adsorbate-free W (110) facet, surface W atom (bonded to 10 W, and to 2 C and Ru of the adsorbate; 0.1 Å above the adsorbate-free surface's top heavy atom) beside intact adsorbed Ru(EtCp)2, θ = 0.88 nm⁻²; r2SCAN on r2SCAN+rVV10 geometries (remark: partly dissociated, with a bond stretched by over 18%); Bader atomic charge q(W) in the electronic ground state 0.34 e; W Bader charge (core-hole state, incl. hole charge) -0.25 e